Computed values

Ge, gold interstitial defect, charge state +1 by r2SCAN meta-GGA → distance from Au to Ge (the 6 nearest Ge) 2.55 Å
zinc-blende GeSi (F-43m), gold replacing silicon, ordered structure, -1 charge state by HSE06 hybrid DFT (remark: rough, as its electronic state depends on the k-points) → distance from Au to Ge (the 4 nearest Ge) 2.45 Å